harmonic transition-state theory on RPBE//rev-vdW-DF2 gives the reaction Ir(C2H4)2(acac)* → Ir(C2H4)(acac)* + C2H4* on Ir(211) precovered with 4.4 Al per nm² (1.82 nm² cell, acac: acetylacetonate) (remark: DFT didn't follow the whole path; may be too fast, as any rise to the separated fragments isn't counted) a log10 of the fraction of gas-phase collisions with the surface that lead to reaction at 300 °C of -4.3.